First-principles data

Compound; System; Theory; Result; experiment
Pt; +3% [110] uniaxial strain; r2SCAN meta-GGA; "D(E) averaged from about 0.2 eV below to about 0.2 eV above EF 1.665 states/eV per atom; ⟨vF⟩ 4.468 10⁵ m/s; intraband plasma frequency ωp (isotropic average) 8.927 eV; product of resistivity and electron mean free path, averaged over directions 3.725 10⁻¹⁶ Ω m²; energy relative to the unstrained structure 3.555 meV per atom; uniaxial stress σ (positive in tension) 2.112 GPa"; unstrained Pt (Fm-3m): plasma energy 6.6 eV (300 K, infrared Drude fit)
AlB2-type ZrB2; -0.8% [11-20] uniaxial strain; GGA-PBE; "D(E) averaged from about 0.2 eV below to about 0.2 eV above EF 0.096 states/eV per atom; energy relative to the unstrained structure 1.165 meV per atom; uniaxial stress σ (positive in tension) -4.364 GPa"; -